Calculated properties

AuSb [Pnma, #62], (010) face, 7.6 Å slab by PBEsol => surface energy γ 0.66 J m-2
SrPtGe [P213, #198], (001) face, 6.6 Å slab by PET-MAD-S 1.6 (machine-learned potential) => surface energy γ 1.02 J m-2
BaIn [Cmcm, #63], (001) face, 8.2 Å slab by PBEsol => surface energy γ 0.53 J m-2
Sc5Al3 [P4/mmm, #123], (110) face, 11.0 Å slab by PET-OMAD-S (machine-learned potential) => surface energy γ 1.24 J m-2
anticotunnite Li2O, (010) face, 6.2 Å slab by PET-OMAD-S (machine-learned potential) => surface energy γ 0.77 J m-2
NbCu2 [P6/mmm, #191], (11-20) face, 6.4 Å slab by PBEsol => surface energy γ 2.45 J m-2
CdHg2Zn2Se5 [Imm2, #44], (010) face, 6.3 Å slab by HISS (remark: doubtful: it includes the strain energy of another functional's geometry) => surface energy γ 0.33 J m-2
Pt4NiCu4 [I4/mmm, #139], (001) face, 5.5 Å slab by PET-OMat-S (machine-learned potential) => surface energy γ 1.82 J m-2